When a neutral zirconium vacancy (VZr) (3-fold site) in Zr3C2Sn MAX phase (supercell of 36 atoms) is calculated with LDA, the DOS within ~0.4 eV of EF is 0.287 states/eV per atom.
When the (110) surface of Mg4La5Al (P4/mmm) (10.9 Å film) is calculated with r2SCAN+SOC (remark: doubtful: it includes the strain energy of another functional's geometry), the γ_surf is 0.82 J/m2.
We ran r2SCAN+SOC on SnGaAg2Sr (010) (Imm2) (film thickness 9.0 Å) and found that its DOS within ~0.2 eV of EF is 0.538 states/eV per atom.
When Sc3Y2SiTe5 (C2/m) is calculated with BEEF-vdW, the calculated bandgap is 0.00 eV.
When Cd2ZnMg2O5 (Cm) is calculated with r2SCAN, the theoretical density is 5.162 g/cc, the nearest-neighbor distance averaged over all atoms is 2.014 Å, the unit-cell parameter a is 17.50 Å, the lattice parameter b is 3.337 Å, the unit cell dimension c is 4.797 Å and the angle β between the conventional lattice vectors a and c is 105.9 °.
We ran PBEsol on K4CsH5 (C2/m) (remark: doubtful) and found that its mh* (harmonic average over directions) is 1.379 m_0.
We ran SevenNet-0 (machine-learned potential) on GaAgSeS (Pc) and found that its G_VRH is 15.06 GPa, its E_Hill is 41.00 GPa, its maximum phonon frequency at Γ (simulation cell) is 300.1 cm-1, its ΔE_mix vs. Pna21 AgGaS2 and Pna21 AgGaSe2 is 2.923 meV per atom, its Poisson's ratio (Voigt–Reuss–Hill average) is 0.361 and its polycrystalline P-wave velocity is 3.725 km s⁻¹.
When a neutral sulfur vacancy (VS) in Cd4SSeTe2 (Pmm2) (pure-element reservoirs, 32-atom supercell) is calculated with r2SCAN+D3(BJ) (remark: doubtful: it includes the strain energy of another functional's geometry), the formation energy is 2.93 eV.
When gallium-site aluminum (AlGa) (4-fold site) in inverse spinel Ga2CuO4 (Imma) (site fraction 1/8) is calculated with vdW-DF2, the M_tot per cell is 4 Bohr magnetons and the largest local magnetic moment (spin contribution) is 0.606 Bohr magnetons.
We ran r2SCAN on La3Si2N3O4 (I-4m2) and found that its unit-cell parameter a is 3.661 Å and its unit cell dimension c is 21.29 Å.
When zinc-site magnesium (MgZn) (next to 3 In and 6 Sc) in InZnSc (P31m) (site fraction 1/9) is calculated with PBEsol, the DOS within ~0.4 eV of EF is 0.646 states/eV per atom.
We ran r2SCAN+rVV10 on tungsten-site ruthenium (RuW) in 2H-WTe2 (with 25% ruthenium) (remark: doubtful: the moment doesn't fit the electron count, so bands are partly filled on this k-mesh) and found that its M_tot per cell is 1 Bohr magnetons and its largest local magnetic moment (spin contribution) is 0.745 Bohr magnetons.
When chalcopyrite SnCdAs2 is calculated with r2SCAN, the ΔHf is -0.21 eV atom⁻¹. In experiments on it, the formation enthalpy is -60.7 kJ/mol.
We ran r2SCAN+rVV10 on Cu3NiPt (C2) and found that its DOS within ~0.4 eV of EF is 0.879 states/eV per atom.
We ran mBEEF on Ni4HfMg (F-43m) and found that its DOS within ~0.4 eV of EF is 0.717 states/eV per atom.
When NiLaGe2 (001) (Pnma) (film thickness 15.7 Å) is calculated with LDA, the WF is 3.87 eV.
When the (11-20) surface of Cd2ZnS2Te (P3m1) (10.4 Å film) is calculated with LDA, the electron affinity is 4.19 eV.
When the (110) surface of MgNi2Sb (Fm-3m) (4.3 Å film) is calculated with LDA (remark: doubtful), the DOS within ~0.2 eV of EF is 0.680 states/eV per atom.
When ZnFe (110) (P4/mmm) (film thickness 7.1 Å) is calculated with HSE06 (remark: doubtful: the cells may be in different spin or electronic states, so their differences needn't come from the stated change), the net spin moment is 1.46 μ_B/atom.
When Co3Si (100) (I4/mmm) (film thickness 7.1 Å) is calculated with BLYP, the WF is 4.15 eV.
When WZn2O4 (001) (C2/c) (film thickness 4.3 Å) is calculated with HISS (remark: doubtful: the cells may differ in a second way, such as a distortion that only some of them made, so their differences needn't come from the stated change), the calculated bandgap is 1.91 eV.
We ran AM05 on chalcopyrite ZnSnAs2 (I-42d) and found that its calculated gap between the highest occupied and lowest unoccupied levels is 0.022 eV.
When BiAuSr (11-20) (P-6m2) (film thickness 14.3 Å) is calculated with HLE17, the DOS within ~0.2 eV of EF is 0.158 states/eV per atom.
We ran PBEsol on Cr2Zr2HfN5 (001) (C2/m) (film thickness 9.8 Å) and found that its nearest-neighbor distance averaged over all atoms is 2.056 Å, its distance between the top and bottom atomic planes of the slab is 8.762 Å and its shortest nearest-neighbor distance is 1.982 Å.